gaseous BiO, name: bismuth monoxide; CCSD(T)//ωB97X-D3(BJ) (remark: not checked against measurements); vertical IP 7.94 eV; adiabatic ionization potential 8.03 eV; vertical electron affinity (VEA) 1.01 eV; electron affinity E(optimized neutral) − E(optimized anion) 1.18 eV; vertical detachment energy (VDE) of the anion 1.11 eV
a shorted capacitor of polar (Pca21) Hf0.5Zr0.5O2 (001) between Mo(110) electrodes, 8 cation planes thick, ordered alloy, bcc Mo strained to fit the film, abrupt single-domain model, polarization counted from cubic fluorite, with 1/6 O added for each outermost cation at its top interface, polarized toward the top interface; TASK on r2SCAN+rVV10 geometries (remark: the same calculation in HSE06 missed its lab check); electron injection barrier at the electrode from which the polarization points away 1.96 eV; Schottky barrier for electrons Φ_Bn (P toward the contact) 1.84 eV; depth of the valence-band maximum below the electrode Fermi level (P away from the interface) 3.39 eV; p-type Schottky barrier with polarisation pointing towards the interface 3.50 eV
platinum (Pt) in Fm3̄m, no. 225, three-layer twin on (111), two-interface total; r2SCAN (remark: rough); normal displacement across the fault (positive for expansion) 0.08 Å
F-Si(111) surface with each top Si atom singly terminated, etch step (*Si)3SiF + H2O(g) → (*Si)3Si(OH) + HF(g) (H2O replacing F), in-plane cell area of 1.15 nm²; r2SCAN+rVV10 (remark: its k-points omit Γ, so the gap may be too wide); lowest unoccupied eigenvalue of the reacted slab, referenced to the vacuum level, with no gas-phase products present -5.20 eV
asymmetric 21.8° grain boundary (1 -5 3)/(1 -17 5) (Σ21) in bcc W; r2SCAN + Landauer transport (remark: this method missed its lab check); specific resistance (resistance × area) 1.35 fΩ m²; mean probability of electron backscattering into the (1 5̄ 3) grain for incidence from that grain 52.5 %; mean probability of electron backscattering into the (1 1̄7 5) grain for incidence from that grain 54.5 %; G/A (Landauer) 0.3967 ×10¹⁵ S/m²
isolated neutral Li–Pb diatomic system, lowest electronic state found, relative to the separated-atom limit; scalar-relativistic ωB97M-V (remark: not checked against measurements); energy relative to the separated atoms at R = 0.4 Å 796.9 eV; energy relative to the separated atoms at R = 0.45 Å 577.8 eV; energy relative to the separated atoms at R = 0.5 Å 429.6 eV; energy relative to the separated atoms at R = 0.6 Å 253.2 eV
Rh(CH2CHCH2)(CO) adsorbed on Rh(211); rev-vdW-DF2; adsorbate net charge from Bader charge analysis -0.28 e; work function change upon adsorption at one adsorbate per 1.07 nm² -0.33 eV; maximum harmonic vibrational wavenumber of the adsorbate 3067 cm⁻¹
gas-phase dissociative ionization e⁻ + Hacac → CH3C(CH)OH⁺ (rearranged) + CH3CO + 2 e⁻, parent molecule: acetylacetone (enol); ωB97M-V//ωB97X-D3(BJ); thermochemical threshold E_th(0 K) 11.72 eV
a-Al₂O₃ with OH coverage of 7.2 nm⁻², Ga atom (bonded to 3 C, and to O of the surface) of intact adsorbed GaEt3, surface coverage 0.90 nm⁻²; r2SCAN ΔSCF on r2SCAN+rVV10 geometries (remark: its lab check passed, but had no case like this; one small patch, and a learned potential made the glass; the surface is metastable, as it has a lower form; its calibration, in a metal, may not carry over); Ga 2p3/2 XPS binding energy referred to the vacuum level of the surface before adsorption and calibrated to a single measured peak 1121.00 eV
interstitial H near the interface of amorphous HfO2 on amorphous InGaZnO4, 1.9 Å into the amorphous InGaZnO4 from interface 1, bonded to 1 O at charge +1, bonded to 1 O at charge -1; r2SCAN (remark: one site in one model; one charge is only metastable; the glass itself may hold the carrier; the H stays a proton, with its electrons on the stack's own atoms; its depth differs with its charge; the same calculation in HSE06 missed its lab check); +1/-1 trap level above the valence band edge of amorphous InGaZnO₄ 2.48 eV
amorphous In-Ga-Zn oxide (In:Ga:Zn = 2:2:1), Ga atom (bonded to 5 O; 2.53 Å from the defect) at interstitial H (charge +1; as a hydroxyl; nearest metals Ga at 2.2 Å, Ga at 2.5 Å, Ga at 2.7 Å, In at 2.8 Å and Ga at 3.3 Å); HSE06 on r2SCAN geometries (remark: such values missed their lab check; a learned potential made the glass; the sign means little, as η is near 1); nuclear quadrupole coupling constant C_Q of ⁷¹Ga 11.7 MHz
O-site F dopant in a-In₂O₃, 3-fold O site, pre-defect bonds to In of 2.09/2.14/2.17 Å; HISS (remark: a learned potential made the glass; not checked against measurements; one site in one model); reaction energy E_r for occupying the vacant O site from ½F₂ (charge state going from +2 to +1, electron chemical potential at the CBM, negative if downhill) -3.83 eV
uncovered (111) face of CoSi₂ with a terminal silicon–cobalt–silicon trilayer, O atom (bonded to O, and to Si of the surface; one of 2 alike) of intact adsorbed O2, surface coverage 0.91 nm⁻²; r2SCAN ΔSCF on r2SCAN+rVV10 geometries (remark: its lab check passed, but had no case like this; at best metastable, as a reacted form is lower; a bond of the surface opens); O 1s binding energy (referenced to the Fermi level, calibrated to one measured line) 530.78 eV
first transition state in the aqueous cleavage of the Si-N bond of Si(NH2)3-N(SiH3)2 (a cluster model of silicon nitride) by water (helped by NH4⁺), 3 further explicit waters, etchant at 1 mol/L, associative path; at this point: Si-O forms and H transfer; ωB97M-V/SMD//B3LYP-D4; bond order (Wiberg) of the Si–N linkage to the departing fragment 0.77; q_IAO(central Si) 1.73 e; IAO charge on the leaving N -1.32 e; WBI(Si–O, forming) 0.11
Cu(111) (clean surface), inhibitor layer of ethanethiol (bound by EtSH → C2H5S* + ½ H2), supercell area of 1.48 nm²; RPBE//r2SCAN+rVV10 (remark: r2SCAN+rVV10 missed its lab check on layers' densities and losses); reaction energy per molecule for raising the grafting density from 4 to 4.7 nm⁻² -0.14 eV; reaction energy per molecule for raising the grafting density from 4.7 to 5.4 nm⁻² -0.02 eV; reaction energy per molecule for raising the grafting density from 5.4 to 6.1 nm⁻² 0.12 eV; reaction energy per molecule for raising the grafting density from 6.1 to 6.7 nm⁻² 2.82 eV
adsorbed C₂H₂ on Mo(110); rev-vdW-DF2; smallest bond length between C of the adsorbate and Mo of the surface 2.16 Å; internal C-H bond length of the adsorbate 1.10 Å; C-C bond length of the adsorbed species 1.43 Å